{"formula": "gaseous CoF2Cl⁻", "case": "quartet, anion of: chlorodifluorocobalt", "xc": "ωB97X-D3(BJ)", "harmonic normal-mode frequency no. 1 of 6 counted from the lowest [cm^-1]": 99, "harmonic normal-mode frequency no. 2 of 6 counted from the lowest [cm^-1]": 122, "harmonic normal-mode frequency no. 3 of 6 counted from the lowest [cm^-1]": 125, "harmonic normal-mode frequency no. 4 of 6 counted from the lowest [cm^-1]": 326, "harmonic normal-mode frequency no. 5 of 6 counted from the lowest [cm^-1]": 506, "harmonic normal-mode frequency no. 6 of 6 counted from the lowest [cm^-1]": 556}
{"formula": "gas-phase abstraction Ru(C2H5)Cp(CO)2 + H → Ru(C2H4)Cp(CO)2 + H2", "xc": "ωB97X-D3(BJ)", "net atomic charge of Ru in the first product by Hirshfeld partitioning [e]": 0.32, "second-product H–H separation for the newly formed bond [Å]": 0.76, "Mayer bond order of the new H-H bond in the second product": 1.00}
{"formula": "CH₃CHNHCH₃* dissociation to CH₃CNHCH₃* + H* at the (111) surface of rhodium", "xc": "optB88-vdW//rev-vdW-DF2", "remark": "not checked against measurements", "Δ_rE for separately adsorbed species [eV]": -0.09}
{"formula": "AlN(101̄0) with NH₂ on every surface Al and H on every surface N, one per atom", "case": "reaction N-H* + HfCl4 → N-HfCl3* + HCl (first ligand exchange), 0.93 nm² cell", "xc": "RPBE//r2SCAN+rVV10", "remark": "not checked against measurements", "E_ads of the unreacted molecule (negative = bound) [eV]": -0.46, "reaction energy ΔE, separated reactants → separated products, at the most favorable site found [eV]": 0.50}
{"formula": "two-atom system of uncharged Fe and Ge in free space", "case": "lowest electronic state found, relative to the separate atoms", "xc": "scalar-relativistic CCSD(T)", "remark": "not checked against measurements", "E_int at R = 0.25 Å [eV]": 8749.8, "E_int at R = 0.3 Å [eV]": 5692.9, "E_int at R = 0.35 Å [eV]": 3916.7, "E_int at R = 0.7 Å [eV]": 428.9, "E_int at R = 0.8 Å [eV]": 262.6, "E_int at R = 0.9 Å [eV]": 160.4}
{"formula": "gas-phase electron-impact dissociative ionization e + NbS₂ → NbS⁺ + S + 2e", "xc": "PBE0-D3(BJ)//ωB97X-D3(BJ)", "remark": "not checked against measurements", "thermodynamic threshold energy at 0 K [eV]": 12.24}
{"formula": "Si–Si bond cleavage by water in the presence of aqueous ethylenediamine in the Si model cluster SiH(SiH₃)₂-SiH₃", "case": "3 further explicit waters, etchant at 1 mol/L, associative path", "xc": "LC-ωPBE-D3(BJ)/SMD//B3LYP-D4", "remark": "this method missed its lab check; the change with temperature is unreliable", "log10 of the reaction rate per bond in 1/s from the Eyring equation at 80 °C with 1 M etchant": -1.5}
{"formula": "β-Ga₂O₃", "case": "Zn_Ga, in its lowest form at each charge", "xc": "r2SCAN", "remark": "the supercell may bias an open shell's anisotropy; not checked against measurements", "lowest principal value of the force dipole tensor at defect charge q = +1, Fermi level at the top of the valence band (positive when it dilates the crystal) [eV]": -0.1, "P_2 (principal elastic dipole components ordered P_1 ≤ P_2 ≤ P_3, positive = expansive), q = +1, E_F = E_VBM [eV]": 5.1, "highest principal component of the elastic dipole tensor, P_max (charge state +1, Fermi level at the valence band maximum, positive for expansion of the host) [eV]": 8.3}